Simulation summary

Within HISS, the point defect Pd<sub>Ge</sub> in alpha-Ge (spin state with total moment 0 μB for defect charge 0 and 1 μB for defect charge -1) (remark: the spin is unsure; this method missed its lab check) is found to have an acceptor level (1−/0) above E<sub>v</sub> of 0.55 eV and an acceptor level (1−/0) below E<sub>c</sub> of 0.51 eV.
Sn on P's site in InAlP2 (space group P-4m2) was studied in DD-RSH-CAM (remark: a charge may not be stable; this method missed its lab check), where its double donor level (1+/2+) above E<sub>v</sub> equals 0.06 eV and its double donor level (1+/2+) below E<sub>c</sub> equals 2.32 eV.
The (As<sub>N</sub> + Mn<sub>Ga</sub>) complex in hexagonal GaN (energetically preferred configuration in each charge state) was studied in DD-r²SCAN (remark: not checked against measurements), where its donor level (0/1+) above E<sub>v</sub> equals 1.32 eV, its shift per unit pressure of the (+1/0) defect level measured from the valence band edge, E<sub>T</sub> − E<sub>V</sub> equals 10 meV/GPa and its d[E<sub>C</sub> − ε(+1/0)]/dP equals 28 meV/GPa.
The (Sn<sub>Ga</sub> + V<sub>O</sub>) complex in β-Ga<sub>2</sub>O<sub>3</sub> (4 O around the Ga site (mean 1.84 Å) and 3 Ga around the O site (mean 1.91 Å), M = 1 μ_B for charge +2, 0 μ_B for charge +1, charge +2 in its metastable form) was studied in r2SCAN (remark: one charge is never the lowest (negative U); the pair isn't bound at some charges; this method missed its lab check), where its double donor level (1+/2+) above E<sub>v</sub> equals 0.35 eV and its double donor level (1+/2+) below E<sub>c</sub> equals 2.67 eV.
Within r²SCAN with HSE06 band edges, the point defect F<sub>i</sub> in rhombohedral perovskite LaAlO<sub>3</sub> (remark: r2SCAN misplaces the host's 4f levels; a lower state may be missing; the host's gap may be too narrow; the carriers probably lie mostly on the host's atoms) is found to have a transition level (1−/1+) above E<sub>v</sub> of 2.46 eV and a transition level (1−/1+) below E<sub>c</sub> of 2.86 eV.
The point defect Ge<sub>Mg</sub> in ordered Mg<sub>0.75</sub>Cd<sub>0.25</sub>Te (space group P-43m, cubic) (chemically ordered alloy) was studied in HSE06 (remark: spin-orbit coupling matters here, and is left out; the host's gap may be too narrow), where its double donor level (1+/2+) above E<sub>v</sub> equals 0.76 eV, its double donor level (1+/2+) below E<sub>c</sub> equals 2.00 eV, its donor level (0/1+) above E<sub>v</sub> equals 1.10 eV and its donor level (0/1+) below E<sub>c</sub> equals 1.66 eV.
The point defect Al<sub>Sn</sub> in alpha-SnO was studied in DD-RSH-CAM + a hydrogenic model with r²SCAN's band mass (remark: an unsure finite-size correction; the host's gap may be too wide; this method missed its lab check), where its donor level (0/1+) above E<sub>v</sub> equals 0.55 eV.
Within HSE06 + a hydrogenic model with r²SCAN's band mass, the point defect Se<sub>P</sub> in ordered Ga<sub>0.25</sub>Al<sub>0.75</sub>P (space group P-43m, cubic) (chemically ordered alloy) (remark: this method missed its lab check) is found to have a donor level (0/1+) above E<sub>v</sub> of 2.16 eV and a donor level (0/1+) below E<sub>c</sub> of 0.15 eV.
Within r2SCAN, the (C<sub>O</sub> + Ga<sub>Zr</sub>) complex in monoclinic ZrO<sub>2</sub> (energetically preferred configuration in each charge state) (remark: not checked against measurements) is found to have a double donor level (1+/2+) above E<sub>v</sub> of 2.45 eV, a shift per unit pressure of the (+2/+1) defect level measured from the valence band edge, E<sub>T</sub> − E<sub>V</sub> of -8 meV/GPa and a d[E<sub>C</sub> − ε(+2/+1)]/dP of 9 meV/GPa.
The (W<sub>In</sub> + O<sub>i</sub>) complex in Ga1 In1 O4 Zn1 (space group P2/m, monoclinic) (cations ordered, In site, first shell of 6 O with mean distance 2.19 Å, m<sub>tot</sub> = 0 μB at q = +3 and 1 μB at q = +2, metastable (not lowest-energy) state at q = +3) was studied in HSE06 (remark: one charge is never the lowest (negative U)), where its triple donor level (2+/3+) above E<sub>v</sub> equals 1.78 eV and its triple donor level (2+/3+) below E<sub>c</sub> equals 1.24 eV.
The point defect Cu<sub>La</sub> in hexagonal La<sub>2</sub>O<sub>3</sub> was studied in DD-RSH-CAM (remark: not converged with the cell's size; less sure for a partly filled d or f shell; r2SCAN misplaces the host's 4f levels; the carriers may be the host's own; a charge may not be stable; the host's gap may be too wide; this method missed its lab check), where its transition level (3+/4+) above E<sub>v</sub> equals 1.29 eV and its transition level (3+/4+) below E<sub>c</sub> equals 4.95 eV.
Pt_i (intralayer) in free-standing monolayer 2H-MoTe<sub>2</sub> was studied in r²SCAN+rVV10+SOC (remark: such values missed their lab check), where its acceptor level (1−/0) above E<sub>v</sub> equals 0.89 eV, its acceptor level (1−/0) below E<sub>c</sub> equals 0.15 eV, its vacuum-aligned ε(0/-1) equals -4.06 eV, its double acceptor level (2−/1−) above E<sub>v</sub> equals 1.49 eV, its double acceptor level (2−/1−) below E<sub>c</sub> equals -0.45 eV and its vacuum-aligned ε(-1/-2) equals -3.45 eV.
The point defect Ag<sub>i</sub> in ordered Hf<sub>0.5</sub>Zr<sub>0.5</sub>O<sub>2</sub> (space group P2<sub>1</sub>, monoclinic) (chemically ordered alloy) was studied in r²SCAN with HSE06 band edges (remark: a lower state may be missing; less sure for a partly filled d or f shell; the carriers may be the host's own; the host's gap may be too narrow), where its triple donor level (2+/3+) above E<sub>v</sub> equals 0.96 eV, its triple donor level (2+/3+) below E<sub>c</sub> equals 4.74 eV, its double donor level (1+/2+) above E<sub>v</sub> equals 1.42 eV and its double donor level (1+/2+) below E<sub>c</sub> equals 4.29 eV.
Within HISS, the (Al<sub>Si</sub> + O<sub>i</sub>) complex in diamond cubic Si (spin state with total moment 0 μB for defect charge +1 and 1 μB for defect charge 0) (remark: one charge is never the lowest (negative U); this method missed its lab check) is found to have a donor level (0/1+) above E<sub>v</sub> of 0.43 eV and a donor level (0/1+) below E<sub>c</sub> of 1.00 eV.
The point defect Ti<sub>i</sub> in cristobalite-like GeSe<sub>2</sub> (space group I-42d, tetragonal) was studied in HSE06 (remark: a lower state may be missing; less sure for a partly filled d or f shell; a charge may not be stable; the host's gap may be too narrow; this method missed its lab check), where its triple donor level (2+/3+) above E<sub>v</sub> equals 0.13 eV and its triple donor level (2+/3+) below E<sub>c</sub> equals 2.31 eV.
Within PBEsol on r²SCAN geometries, an extra Ir atom in ordinary-density amorphous SiO<sub>2</sub> built by bond switching (mean of per-cell minimum-energy sites) (remark: not checked against measurements; the glass is a bond-switching model; inside a band) is found to have a triple donor level (2+/3+) above E<sub>v</sub> of -1.06 eV.
The point defect P<sub>Se</sub> in alpha-GeSe (space group Pnma, orthorhombic) was studied in DD-RSH-CAM (remark: may be too deep; this method missed its lab check), where its acceptor level (1−/0) above E<sub>v</sub> equals 0.09 eV.
substitutional N on the O site in amorphous In-Zn-O (In:Zn = 1:2) (O site with Zn–O bonds of 1.94 and 2.32 Å and In–O bonds of 2.17 and 2.17 Å before substitution) was studied in HSE06 (remark: a learned potential made the glass; not checked against measurements, and a related check on crystals missed; one site in one model; includes a lasting rearrangement of the glass), where its transition level (1−/1+) above E<sub>v</sub> equals 1.43 eV.
Within DD-r²SCAN, the (Mg<sub>Si</sub> + H<sub>i</sub>) complex in 4H-SiC (energetically preferred configuration in each charge state) (remark: not checked against measurements) is found to have an acceptor level (1−/0) above E<sub>v</sub> of 0.87 eV, a shift per unit pressure of the (0/-1) defect level measured from the valence band edge, E<sub>T</sub> − E<sub>V</sub> of 1 meV/GPa and a d[E<sub>C</sub> − ε(0/-1)]/dP of 1 meV/GPa.
The point defect La<sub>Hf</sub> in ferroelectric orthorhombic HfO<sub>2</sub> (spin state with total moment 3 μB for defect charge +2 and 2 μB for defect charge +1) was studied in HISS (remark: the same atoms are lower as another defect; the spin is unsure; the host itself traps this carrier about as well; this method missed its lab check), where its double donor level (1+/2+) above E<sub>v</sub> equals 0.80 eV and its double donor level (1+/2+) below E<sub>c</sub> equals 6.17 eV.
Interstitial Pd in ZrSiO4 (space group I41/amd) was studied in DD-RSH-CAM (remark: a lower state may be missing; less sure for a partly filled d or f shell; this method missed its lab check), where its transition level (3+/4+) above E<sub>v</sub> equals 1.36 eV, its transition level (3+/4+) below E<sub>c</sub> equals 6.63 eV, its triple donor level (2+/3+) above E<sub>v</sub> equals 2.00 eV, its triple donor level (2+/3+) below E<sub>c</sub> equals 6.00 eV, its double donor level (1+/2+) above E<sub>v</sub> equals 3.26 eV and its double donor level (1+/2+) below E<sub>c</sub> equals 4.73 eV.
Within G₀W₀@r²SCAN + r²SCAN relaxation energies, the point defect W<sub>i</sub> in MgAl<sub>2</sub>O<sub>4</sub> spinel (space group Fd-3m, cubic) (remark: a lower state may be missing; spin-orbit coupling matters here, and is left out; less sure for a partly filled d or f shell; the host's gap may be too narrow; not converged with the cell's size; not checked against measurements) is found to have a donor level (0/1+) above E<sub>v</sub> of 6.53 eV, an acceptor level (1−/0) above E<sub>v</sub> of 7.27 eV and a double acceptor level (2−/1−) above E<sub>v</sub> of 7.68 eV.
Within DD-RSH-CAM + a hydrogenic model with r²SCAN's band mass, the point defect H<sub>S</sub> in galena (PbS) (remark: spin-orbit coupling matters here, and is left out; this method missed its lab check) is found to have a donor level (0/1+) above E<sub>v</sub> of 0.59 eV and a donor level (0/1+) below E<sub>c</sub> of 0.00 eV.
The (Y<sub>Al</sub> + Zr<sub>Al</sub>) complex in α-Al<sub>2</sub>O<sub>3</sub> (energetically preferred configuration in each charge state) was studied in r2SCAN (remark: its two charges lie on unlike sites or axes; not checked against measurements), where its acceptor level (1−/0) above E<sub>v</sub> equals 6.11 eV, its shift per unit pressure of the (0/-1) defect level measured from the valence band edge, E<sub>T</sub> − E<sub>V</sub> equals 21 meV/GPa and its d[E<sub>C</sub> − ε(0/-1)]/dP equals 29 meV/GPa.